According to r²SCAN+rVV10//rev-vdW-DF2, SiCl* on the Si-terminated hexagonal MoSi₂(101̄1) surface (remark: the same calculation in rev-vdW-DF2 missed its lab check) has an E_f [SiH₄(g)/HCl(g)/H₂(g) reference] of -1.77 eV.
At the RPBE//rev-vdW-DF2 level, cyclic CCCHCHCH adsorbed on Si-terminated CoSi₂(111) (remark: the same calculation in rev-vdW-DF2 missed its lab check) shows a formation energy w.r.t. CH₄(g) + H₂(g) of 7.52 eV.
According to RPBE//rev-vdW-DF2, SiClN(CH₃)₂ adsorbed on Si-terminated t-WSi₂(112) (remark: the same calculation in rev-vdW-DF2 missed its lab check) has a formation energy, gas references CH₄, NH₃, SiH₄, HCl and H₂ of 1.12 eV.
At the RPBE//rev-vdW-DF2 level, incoming H atom adsorbed on Ru(101̄5) with 13.3 O per nm² already on the surface (simulation cell of 1.35 nm² in the surface plane) (remark: the same calculation in rev-vdW-DF2 missed its lab check on clean surfaces; the layer rearranges into a higher form than its reference, and a lower one may exist; the search may have missed a lower arrangement of the layer) shows an energy of formation from H₂(g) of 0.54 eV and an adsorption energy penalty vs. the clean surface (positive = weaker binding) of 1.06 eV.
According to optB88-vdW//rev-vdW-DF2, cyclo[CCH(O)CH2CH2CCHCH2CH] adsorbed on Rh(111) (remark: the same calculation in rev-vdW-DF2 missed its lab check) has an E_f [H₂O(g)/CH₄(g)/H₂(g) reference] of 7.28 eV.
At the optB88-vdW//rev-vdW-DF2 level, SiHI₂ on the Si-terminated (101̄2) surface of NbSi₂ (remark: the same calculation in rev-vdW-DF2 missed its lab check; some starts fell apart, so it may be short-lived) shows an E_f [HI(g)/SiH₄(g)/H₂(g) reference] of -2.62 eV.
According to DD-PBE0, oxygen interstitial (O_i) in amorphous In-Ga oxide with In:Ga = 1:5 (at a site where it rests at charge 0 as a peroxide ion, with O bonded to Ga at 1.97 Å, Ga at 2.01 Å, and O bonded to Ga at 1.95 Å, In at 2.23 Å, Fermi level at the conduction band minimum, against ½O2) (remark: a learned potential made the glass; not checked against measurements, and a related check on crystals missed; a single hole may be bound too weakly; one site in one model) has an E^f (q = -1) of -0.15 eV.
At the rev-vdW-DF2 level, Ru(CH3C(CH2)C(CH2)CH2) adsorbed on Ru/Si-terminated CsCl-type RuSi(110) (remark: this method missed its lab check) shows a formation energy w.r.t. Ru(s) + CH₄(g) + H₂(g) of 5.64 eV.
At the rev-vdW-DF2 level, CH2OH adsorbed on Co/Si-terminated CoSi(100) (remark: this method missed its lab check) shows an E_f [CH₄(g)/H₂O(g)/H₂(g) reference] of 0.95 eV.
According to r²SCAN+rVV10//rev-vdW-DF2, O adsorbed on the Ni/Si-terminated NiSi(111) surface with 13.0 preadsorbed Si atoms per nm² (simulation cell of 1.16 nm² in the surface plane) (remark: the same calculation in rev-vdW-DF2 missed its lab check on clean surfaces) has a formation energy w.r.t. H₂O(g) + H₂(g) of -1.50 eV and an adsorption energy penalty vs. the clean surface (positive = weaker binding) of -0.08 eV.
According to HSE06 (relaxed in HSE06), the molecular O₂ interstitial defect in amorphous GaZnO (Ga/Zn = 1/5) (void-adjacent site, q = 0 geometry: triplet O₂, no metal bond on one O, d(O–Zn) = 2.38 Å for the other, E_F = E_CBM, referenced to gas-phase O₂) (remark: a learned potential made the glass; not checked against measurements, and a related check on crystals missed; without dispersion; one site in one model) has an E^f (q = 0) of 0.57 eV and an E^f (q = -1) of -0.67 eV.
According to RPBE//rev-vdW-DF2, CH₃CCHCCH₂/RhAl(110) with mixed Al/Rh termination (remark: the same calculation in rev-vdW-DF2 missed its lab check) has a formation energy w.r.t. CH₄(g) + H₂(g) of 6.84 eV.
At the DD-PBE0 level, chlorine interstitial (Cl_i) in amorphous In-Ga oxide with In:Ga = 2:1 (E_F = E_CBM, with respect to ½Cl₂, site geometry at charge -1: chloride ion, d(Cl–In) = 2.51 and 2.53 Å) (remark: a learned potential made the glass; not checked against measurements; one site in one model) shows an E^f (q = -1) of -0.20 eV.
According to rev-vdW-DF2, SiCl₃ adsorbed at the (011) face of IrSi with Si termination (axis convention b < a < c) (remark: this method missed its lab check; some starts fell apart, so it may be short-lived) has an E_f [HCl(g)/SiH₄(g)/H₂(g) reference] of -3.93 eV.
According to HSE06, fluorine interstitial (F_i) in amorphous Ga-Zn oxide with Ga:Zn = 2:1 (site where it relaxes to a fluoride ion in charge state -1, F coordinated to two Ga atoms at 1.93 and 1.99 Å, E_F at the CBM, relative to ½F₂) (remark: a learned potential made the glass; not checked against measurements; one site in one model) has an E^f (q = -1) of -3.46 eV.
At the r²SCAN+rVV10//rev-vdW-DF2 level, Ti(cyclo[CCHCHCHCH]) adsorbed on Al-terminated Al3Ti(110) (remark: the same calculation in rev-vdW-DF2 missed its lab check) shows a formation energy w.r.t. Ti(s) + CH₄(g) + H₂(g) of 5.23 eV.
At the rev-vdW-DF2 level, CF₃* on W(110) (remark: this method missed its lab check; some starts fell apart, so it may be short-lived) shows an E_f [HF(g)/CH₄(g)/H₂(g) reference] of 1.87 eV.
According to HSE06 (relaxed in HSE06), substitutional N on the O site in amorphous In-Zn-O (In:Zn = 1:2) (O site, original bond lengths Zn–O 2.00 Å, In–O 2.08 Å, Zn–O 2.09 Å, In–O 2.09 Å, E_F at the CBM, referenced to ½N₂ and ½O₂) (remark: a learned potential made the glass; not checked against measurements, and a related check on crystals missed; one site in one model; may include the glass's own relaxation) has an E^f (q = +1) of 4.72 eV and an E^f (q = -1) of 4.01 eV.
According to HISS, the F_O defect in a-In-Ga-Zn-O with a cation ratio of In:Ga:Zn = 3:2:1 (O site, d(O–Ga) = 1.98, 2.11 Å and d(O–In) = 2.12, 2.19 Å in the defect-free cell, E_F = E_CBM, chemical potentials from ½F₂ and ½O₂) (remark: a learned potential made the glass; not checked against measurements; one site in one model; in a larger cell the conduction band may take its electrons) has an E^f (q = -1) of 0.94 eV.
According to r²SCAN+rVV10//rev-vdW-DF2, SiH₂OC(CH₃)(CHC(CH₃)(O)) on Cu(111) (remark: the same calculation in rev-vdW-DF2 missed its lab check) has a formation energy (gas-phase reference states: CH₄, H₂O, SiH₄, H₂) of 4.35 eV.
According to r2SCAN, interstitial O in amorphous In-Ga-Zn oxide (In:Ga:Zn = 1:3:2) (at a site where it rests at charge 0 as a peroxide ion, with O bonded to Zn at 1.98 Å, Zn at 2.07 Å, and O bonded to Ga at 1.85 Å, Ga at 2.13 Å, Fermi level at the conduction band minimum, against ½O2) (remark: a learned potential made the glass; not checked against measurements, and a related check on crystals missed; a single hole may be bound too weakly; one site in one model; includes a lasting rearrangement of the glass) has an E^f (q = -1) of -0.20 eV.
According to HSE06, V_O near the SiO₂/GaN interface on the polar faces of GaN (depth 5.8 Å in a-SiO₂ from interface 1 with the Ga face (0001) of GaN, site with 2 Si neighbours, E_F = E_V(GaN), referenced to isolated O₂ molecules) (remark: one site in one model; not checked against measurements) has a defect formation energy E_f for q = 0 of 5.94 eV.
According to RPBE//rev-vdW-DF2, H(ads) on Ir(111) with an existing NH coverage of 5.8 nm⁻² (simulation cell of 1.03 nm² in the surface plane) (remark: the same calculation in rev-vdW-DF2 missed its lab check on clean surfaces) has an energy of formation from H₂(g) of -0.35 eV and an adsorption energy penalty vs. the clean surface (positive = weaker binding) of 0.02 eV.
According to HSE06 (relaxed in HSE06), one F atom replacing one O atom in a-InGaZnO₄ at a reduced density of 5.53 g/cm³ (O site with d(O–Zn) = 1.96 Å and d(O–In) = 2.05, 2.07 Å in the defect-free cell, ε_F at CBM, μ = ½E(F₂) and ½E(O₂)) (remark: a learned potential made the glass; not checked against measurements; one site in one model) has an E^f (q = +1) of -0.96 eV.